Computed values

The etch step (*N)2(*NH)SiF + HF(g) → (*N)2SiF2···*NH2 (HF adding across the Si-N back bond (to *NH), with a neighbouring group of the surface as the proton's relay) on β-Si3N4(0001) with 6.0 × 10¹⁴ OH/cm² and 6.0 × 10¹⁴ NH/cm² (1.50 nm² slab model) was studied in HSE06-D3(BJ)//r²SCAN+rVV10 (remark: one edge is a state of the slab's back; the surface is metastable, as it has a lower form), where its calculated band gap of the thin slab before the reaction step, including surface states equals 5.01 eV, its E_HOMO (slab, before reaction, vs. vacuum) equals -7.21 eV, its lowest unoccupied orbital energy of the initial slab on the absolute vacuum scale equals -2.20 eV and its calculated band gap of the thin slab with adsorbed products, including surface states equals 5.02 eV. Within harmonic transition-state theory on rev-vdW-DF2, the reaction H2* → 2 H* on Al-terminated θ-CuAl2(001) precovered with 2.7 (Cp) per nm² (lateral cell area: 1.83 nm²) (remark: this method missed its lab check on clean surfaces' barriers) is found to have a log10 k_fwd (s⁻¹) at 200 °C of 0.3, a log10 k_fwd (s⁻¹) at 300 °C of 2.1, a log10 k_fwd (s⁻¹) at 400 °C of 3.3, a log10 of the site-normalized backward rate constant in s⁻¹ at unit coverages, 300 °C of 4.4 and a log10 of the probability of reaction per impinging gas molecule at 300 °C, provided the layer does not block it of -10.2. a single gas-phase pair of neutral Be and Sn atoms (state: lowest found, energy reference: free atoms) was studied in scalar-relativistic MP2 (remark: not checked against measurements), where its interatomic potential energy U(r) at r = 0.125 Å equals 9141.8 eV, its interatomic potential energy U(r) at r = 0.15 Å equals 6663.5 eV, its interatomic potential energy U(r) at r = 0.2 Å equals 3960.1 eV, its interatomic potential energy U(r) at r = 0.25 Å equals 2516.9 eV, its interatomic potential energy U(r) at r = 0.3 Å equals 1660.6 eV and its interatomic potential energy U(r) at r = 0.35 Å equals 1138.6 eV. Within HSE06 on r²SCAN geometries, an O atom (neighbours Ga at 1.90 Å (which has 4 O), Ga at 1.95 Å (4 O), Ga at 1.98 Å (4 O); 2.73 Å from the defect) at an O vacancy holding one H (charge -1; as H on metal; the missing O was bonded to 1 Ga and 3 Zn; nearest metals Zn at 2.0 Å, Ga at 2.2 Å, Zn at 2.5 Å, Zn at 2.5 Å and Zn at 2.7 Å) in low-density a-InGaZnO4 model with ρ = 5.53 g·cm⁻³ (remark: such values missed their lab check; a learned potential made the glass; it may ionize in a larger cell; metals trap two of the electrons, and in HSE06 such forms are almost never as stable as charge +1) is found to have a nuclear quadrupole coupling constant C_Q of ¹⁷O of 5.94 MHz and an EFG tensor asymmetry of 0.67. Within rev-vdW-DF2, CH3NH2(ads) on NbSi2(10-12) with Si termination (remark: this method missed its lab check; the surface itself rearranges) is found to have an adsorption energy, with more negative values meaning stronger binding of -1.05 eV and an E_form (ref. CH4(g), NH3(g), H2(g)) of -0.01 eV. Within transition-state theory on RPBE//r²SCAN+rVV10, the ligand transfer O* + COCl2 → O-COCl* + Cl*, which hands Cl to a top Al atom (originally bonded to 3 O) on Al2O3(0001) (α phase, bare surface) (A = 1.37 nm² per surface cell) (remark: not checked against measurements; the barrier may be largely the molecule's release from another site) is found to have a log10 of the pseudo-first-order rate constant in s⁻¹ per free site, from the gas at 1 Torr and 150 °C of -7.1, a log10 of the pseudo-first-order rate constant in s⁻¹ per free site, from the gas at 1 Torr and 250 °C of -5.6, a log10 of the pseudo-first-order rate constant in s⁻¹ per free site, from the gas at 1 Torr and 350 °C of -4.5, a log10 of the rate constant (s⁻¹) from the adsorbed state at 150 °C of 2.5, a log10 of the rate constant (s⁻¹) from the adsorbed state at 250 °C of 4.5 and a log10 of the rate constant (s⁻¹) from the adsorbed state at 350 °C of 5.8. Tris(dimethylamino)silane adsorbed on a full inhibitor layer of butanethiol (bound by BuSH → C4H9* + S* + ½ H2; 2.7 per nm²), less one molecule per cell, on bare W(110) surface (slab cell with a surface area of 1.48 nm²) was studied in r²SCAN+rVV10, where its minimum interatomic distance between H of the adsorbed molecule and W of the substrate surface equals 2.60 Å, its vertical distance of the precursor's Si above the undisturbed layer's highest heavy atom equals 0.9 Å and its Q_Bader(adsorbate) equals -0.03 e. Within r²SCAN, amorphous Ga-Zn-O (Ga:Zn = 1:2) containing one interstitial H2 molecule (avg. of sites next to voids, E_C − E_F = 0, ref. H2(g)) (remark: a learned potential made the glass; not checked against measurements) is found to have a defect formation energy ΔE_f (charge state 0, H2 not dissociated) of -0.03 eV.